{"formula": "rutile TiO2 with 1 Ti replaced by La and 1 by V in a supercell of 16 formula units", "case": "space group P1, fully optimized lattice, most stable atomic arrangement found", "xc": "DD-PBE0 on r2SCAN+rVV10 geometries", "remark": "not checked against measurements; the rutile cell is partly reconstructed; the rutile cell can't hold a distortion that may lower it", "calculated energy band gap [eV]": 3.01}
{"formula": "polar o-ZrO2 with 6.25% of the cations replaced by Ba and 3.12% of the O sites left vacant as compensation", "case": "(001) film, biaxial strain ε = 0%, one Zr30Ba2O62 quasirandom cell, lowest-lying unconstrained +P to −P path found, 32 f.u.", "xc": "HSE06 on r2SCAN+rVV10 geometries", "calculated energy band gap (at the transition state) [eV]": 5.24}
{"formula": "(110)-oriented rock-salt MgO/ZnO superlattice", "case": "3 and 1 cation planes in turn, stress-free, space group Pmmm", "xc": "HSE06 on r2SCAN+rVV10 geometries", "remark": "not checked against measurements", "calculated energy band gap [eV]": 4.97}
{"formula": "Ca/Ta co-substituted Pca2₁ HfO2 (Ca on 3.12% of cation sites, Ta on 6.25% of cation sites)", "case": "fully relaxed Hf29Ta2CaO64 supercell, one special quasi-random structure", "xc": "DFT-LDA", "remark": "not checked against measurements", "calculated energy band gap (counting any defect levels) [eV]": 3.68}
{"formula": "layered hexagonal phase of GaN containing zinc at 16.7% and zirconium at 16.7% of the cation sites, constrained to stay flat", "case": "lattice-matched in plane to wurtzite (0001), biaxially strained by -2%, one SQS supercell (Ga32Zn8Zr8N48)", "xc": "r2SCAN meta-GGA", "remark": "the same calculation in HSE06 missed its lab check", "calculated energy band gap (counting any defect levels) [eV]": 1.81}
{"formula": "Ba/Mo co-substituted Pca2₁ ZrO2 (Ba on 3.12% of cation sites, Mo on 3.12% of cation sites)", "case": "zero stress, single Zr30BaMoO64 SQS, homogeneous polarization switching via Pbcm, O ions crossing the cation planes", "xc": "HSE06 on r2SCAN+rVV10 geometries", "calculated energy band gap (at the transition state) [eV]": 2.92}
{"formula": "rutile TiO2 codoped with 1 Sc_Ti and 1 Sb_Ti per 16 f.u.", "case": "most stable configuration found, relaxed to zero stress, Fmm2 symmetry", "xc": "HSE06 on r2SCAN+rVV10 geometries", "remark": "not checked against measurements; its symmetry isn't settled", "calculated energy band gap [eV]": 3.44}
{"formula": "Ge/Ce co-substituted Pca2₁ ZrO2 (Ge on 6.25% of cation sites, Ce on 6.25% of cation sites)", "case": "fully relaxed Zr28Ge2Ce2O64 supercell, one special quasi-random structure", "xc": "HSE06 hybrid DFT", "remark": "not checked against measurements; the polar phase is strongly distorted", "calculated energy band gap (counting any defect levels) [eV]": 4.12}